## clean TiN(100) vs. a-HfO2 with 6.7 OH/nm², initial uptake of MoO2Cl2 after the inhibitor butanal (100 Pa; a full layer wherever it stays), 10 Pa precursor partial pressure
transition-state theory on r²SCAN+rVV10 (no better than guessing on published processes) results
remark: this method missed its lab check on sticking probabilities; first steps on ideal surfaces, not a film's selectivity; one patch of a glass that a learned potential made; the limits are for a further step that takes 1 s or no time; this approach missed its lab check on selectivity; uptake on HfO2 is rough; uptake on TiN(100) is rough
lower-bound estimate of the decadic logarithm of the uptake-rate ratio of TiN(100) to HfO2 at 250 °C: -9.6
lower-bound estimate of the decadic logarithm of the uptake-rate ratio of TiN(100) to HfO2 at 400 °C: -9.1
lower-bound estimate of the decadic logarithm of the uptake-rate ratio of TiN(100) to HfO2 at 550 °C: -9.0
upper limit of lg(R_TiN(100)/R_HfO2) at T = 250 °C: -8.3
upper limit of lg(R_TiN(100)/R_HfO2) at T = 400 °C: -7.5
upper limit of lg(R_TiN(100)/R_HfO2) at T = 550 °C: -6.8